{"compound": "MgO (magnesium monoxide)", "space_group": "Fm-3m", "system": "primary O recoil, E_PKA = 42.8 eV, single run, coordination 6 Mg, 184-atom box, 0 K, recoil angle ≈3° to [211] and 33° to a PKA-to-neighbor bond vector, impact parameter b = 1.1 Å for Mg 1.8 Å ahead", "method": "r2SCAN meta-GGA", "remark": "not checked against measurements", "energy stored in the relaxed damage [eV]": 10.10}
{"compound": "gaseous Ir(C5Me5)", "system": "name: (pentamethylcyclopentadienyl)iridium", "method": "binary-encounter-Bethe (BEB) theory on G0W0 levels//ωB97X-D3(BJ)", "remark": "not checked against measurements; a ground state's spin is unsure", "total electron-impact ionization cross section at 8 eV [Å²]": 1.19, "total electron-impact ionization cross section at 10 eV [Å²]": 3.23, "total electron-impact ionization cross section at 12 eV [Å²]": 5.39, "total electron-impact ionization cross section at 15 eV [Å²]": 9.41, "total electron-impact ionization cross section at 20 eV [Å²]": 17.3, "total electron-impact ionization cross section at 30 eV [Å²]": 27.8}
{"compound": "Pd at the coincidence interface of Mo(110) with bcc Ta(110)", "system": "one solute atom per 0.63 nm², matched at 9:8 surface cells, rotated by 19.5°, Ta strained by 1.1% and 1.1%", "method": "r2SCAN meta-GGA", "remark": "not checked against measurements; an idealized interface, with no sites tried inside the Ta; an atom of the conductor has entered the other material", "segregation energy from a substitutional site in bulk Mo (negative if bound) (most stable site) [eV]": -1.14}
{"compound": "short-circuited TiC(001)/PbZr0.5Ti0.5O3(001)/TiC(001) heterostructure with PbZr0.5Ti0.5O3 in the tetragonal P4mm phase", "system": "17 cation planes thick, ending in PbO, ordered alloy, rock-salt TiC strained to fit the film, abrupt single-domain model", "method": "LDA on r2SCAN+rVV10 geometries", "remark": "the same calculation in HSE06 missed its lab check; the electrode is strained by up to 7.7%; a band edge is near the Fermi level in r2SCAN+rVV10, so carriers may spill into the film", "electron barrier (interface that the polarization points away from) [eV]": 1.24, "electron barrier (interface that the polarization points toward) [eV]": -0.05, "hole barrier (interface that the polarization points away from) [eV]": 1.12, "hole barrier (interface that the polarization points toward) [eV]": 2.41}